Simulation summary

According to r²SCAN, cubic B3AsS6 (Pa-3) has a mass density of 1.97 g/cc and a cohesive energy Ec of 4.36 eV per atom.
According to r²SCAN, LiAu2Sn (Pmmn) has a mass density of 12.08 g/cc, an energy above the lowest-energy combination of other phases of -8 meV/atom, a cohesive energy Ec of 3.29 eV per atom and a density of states at the Fermi level of 0.24 per eV per atom.
At the r²SCAN level, cubic Li2CuSn (F-43m) shows a mass density of 5.32 g/cc, an energy above the lowest-energy combination of other phases of -11 meV/atom, a cohesive energy Ec of 2.91 eV per atom and a density of states at the Fermi level of 0.25 per eV per atom.
According to r²SCAN, BaMgHg (P4/nmm) has a mass density of 6.16 g/cc, an energy above the lowest-energy combination of other phases of -1 meV/atom, a cohesive energy Ec of 1.81 eV per atom and a density of states at the Fermi level of 0.74 per eV per atom.